Computed values

At the r2SCAN meta-GGA level, SrBi$_6$O$_{20}$P$_4$ (space group P$\bar{1}$) shows a B$_0$ of 68 GPa.

According to r2SCAN meta-GGA, Tl2BaLa2O7 (space group P42/mnm) has a ρ$_{calc}$ of 7.91 g/cm3, an E$_{compound}$ − E$_{competing}$ phases of 47 meV/atom and a cohesive energy (E$_{coh}$) of 5.14 eV atom⁻¹.

According to r2SCAN meta-GGA, the (11$\bar{2}$6) surface of TaBa$_2$TlO$_6$ (space group R$\bar{3}$) has a surface energy of 1.10 J m-2.

According to the study of adsorption in HSE06+D4 (starting from r²SCAN's structures), the (001) surface of PtNiO$_3$ (space group P2$_1$/c) has a ΔE$_{ads}$(NH$_3$) at the HSE06-D4 level of -2.59 eV.

At the r2SCAN meta-GGA level, Mo$_{15}$N$_{16}$ (space group Cm) shows a total magnetic moment per atom of 0.00 Bohr magnetons per atom.

At the r2SCAN meta-GGA level, La4Sc4PS10Cl (space group P1) shows a shear modulus μ of 36 GPa and a Young's modulus of elasticity of 93 GPa.

At the HSE06 hybrid DFT level, In$_2$Au$_{15}$Cu$_2$Nb (space group C2/m) shows a V/N of 17.4 Å3/atom.

At the HSE06+D3 level, InCd$_2$LiS$_4$ (space group P2/m) (element: H) shows an average binding energy E$_b$ of H inserted into the lattice voids of -0.27 eV, a volume expansion upon H insertion of 2.7 % and a calculated bandgap of the H-filled structure of 2.36 eV.

According to r2SCAN meta-GGA, B2 AlIr has a calculated E$_{gap}$ of 0.00 eV.

At the DFT (PBEsol) level, Zr8GeSi7 (space group Pm) shows an average formation energy E$_f$ for a vacancy set of 2.43 eV.

At the r2SCAN meta-GGA level, Zr$_7$N$_9$ (space group P$\bar{3}$1m) shows a ρ$_{calc}$ of 5.88 g/cm3, an E$_{compound}$ − E$_{competing}$ phases of 99 meV/atom, a cohesive energy (E$_{coh}$) of 6.90 eV atom⁻¹ and a DOS at E$_F$ of 0.15 per eV per atom.

At the r²SCAN+rVV10 level, Ca$_3$Ba$_3$Li$_8$Si$_4$N$_{12}$ (space group C2) shows a calculated E$_{gap}$ of 2.35 eV.

According to r²SCAN+rVV10, CaKSb (space group P4/nmm) has an average surface energy of the equilibrium crystal shape of 0.38 J m-2, a flatness of the equilibrium crystal habit of 2.03, an elongation of the Wulff shape of 1, a degree of sphericity of the equilibrium crystal habit of 0.83 and a formation energy of a 5 nm nanoparticle of -0.842 eV atom⁻¹.

According to r2SCAN meta-GGA, the (111) surface of CuMgGe (space group P4/nmm) has a surface energy of 0.99 J m-2.

According to the study of doping limits (r²SCAN+rVV10, against HSE06's band edges), Rb2ZnSe2 (space group Ibam) has an E$_F$ − E$_V$ at the p-type doping limit of -0.08 eV, an n-type doping limit below the conduction band minimum of 0.38 eV and a larger of the n-type and p-type doping limits of 0.38 eV.

According to r2SCAN meta-GGA, the (01$\bar{1}$) surface of AlZn$_{16}$Cd$_{15}$PTe$_{31}$ (space group P1) has a surface energy of 0.29 J m-2.

At the the study of adsorption in HSE06+D4 (starting from r²SCAN's structures) level, the (100) surface of Sc$_4$GeP$_3$ (space group Pm$\bar{3}$m) shows a HSE06+D4 adsorption energy of hydrogen of -0.59 eV.

According to r2SCAN meta-GGA, Ag5Al (space group P-62m) has a shear modulus μ of 29 GPa and a Young's modulus of elasticity of 80 GPa.

According to r²SCAN+rVV10, Zn$_3$HgTe$_4$ (space group P3m1) has a B$_0$ of 49 GPa.

According to r²SCAN+rVV10, the (001) surface of Hg$_2$MgK$_2$S$_4$ (space group Ibam) has a surface energy of 0.40 J m-2.

According to r²SCAN+rVV10, SrSb3S3Br5 (space group P1) has an E$_{form}$ of -0.93 eV atom⁻¹.

According to r2SCAN meta-GGA, Cu$_2$CaSi$_2$ (space group I4/mmm) has a total magnetic moment per atom of 0.00 Bohr magnetons per atom.

At the r2SCAN meta-GGA level, AlBiO$_3$ (space group I4/m) shows an average surface energy of the equilibrium crystal shape of 0.86 J m-2, a surface area fraction of the dominant form on the equilibrium crystal shape of 58 %, a flatness of the equilibrium crystal habit of 1, an elongation of the Wulff shape of 1.37, a degree of sphericity of the equilibrium crystal habit of 0.90 and a formation energy of a 5 nm nanoparticle of -2.199 eV atom⁻¹.

According to r²SCAN+rVV10, MoBe$_6$Hg$_{32}$LiSe$_{40}$ (space group P$\bar{4}$) has an E$_{form}$ of -0.33 eV atom⁻¹.

At the r²SCAN+rVV10 level, Al$_6$In$_6$SbAs$_{11}$ (space group P1) shows a V/N of 25.7 Å3/atom.

At the r2SCAN meta-GGA level, the (1$\bar{2}$0) surface of AlCoGeO$_5$ (space group P$\bar{1}$) (nonmagnetic calculation) shows a surface energy of 1.74 J m-2.

At the r2SCAN meta-GGA level, the (010) surface of SnTi$_3$O$_8$ (space group P2) shows a surface energy of 1.33 J m-2.

At the DFT (PBEsol) level, Zn$_3$Ir$_4$Nb (space group C2/m) shows a ρ$_{calc}$ of 15.40 g/cm3, an E$_{compound}$ − E$_{competing}$ phases of 84 meV/atom and a DOS at E$_F$ of 0.53 per eV per atom.

According to DFT (PBEsol), Al$_7$LiO$_2$N$_6$ (space group P2/m) has an average surface energy of the equilibrium crystal shape of 1.05 J m-2, a surface area fraction of the dominant form on the equilibrium crystal shape of 67 %, a flatness of the equilibrium crystal habit of 4.37, an elongation of the Wulff shape of 1.09, a degree of sphericity of the equilibrium crystal habit of 0.63 and a formation energy of a 5 nm nanoparticle of -1.647 eV atom⁻¹.

At the r²SCAN+rVV10 level, Os$_2$SbP$_7$ (space group P1) shows a total magnetic moment per atom of 0.00 Bohr magnetons per atom.

According to r2SCAN meta-GGA, K$_2$SnAs$_2$O$_8$ (space group P$\bar{3}$) has a shear modulus μ of 24 GPa and a Young's modulus of elasticity of 62 GPa.

At the r2SCAN meta-GGA level, Rb2NaGdH6 (space group Fm-3m) shows a V/N of 18.8 Å3/atom.